DFT results

crystal  symmetry  theory  bulk modulus B0 [GPa]
Ta2Fe3Si  P63/mmc  DFT (r2SCAN)  200
BaSr2AgCdS3F3  P-4m2  DFT (r2SCAN)  60
Hf3Zr3O10Se2  Pc  r2SCAN+rVV10  185
ScTi2O  P4/nmm  DFT (r2SCAN)  131
Cs2LiAlAsP  Cmce  r2SCAN+rVV10  25
Hf3Ge2As4  Pnma  r2SCAN+rVV10  124
LiHg10MoSe4S8  P1  r2SCAN+rVV10  46
Mg2Ta2Mo3N8  Cmc21  DFT-PBEsol  268